First-principles data

crystal & space group & system & method & surface energy γ [J/m2] \\
\hline
ordered NiGe$_{0.5}$Si$_{0.5}$ & #31 & (100) slab, 6.7 Å film & DFT (PBEsol) & 1.9 \\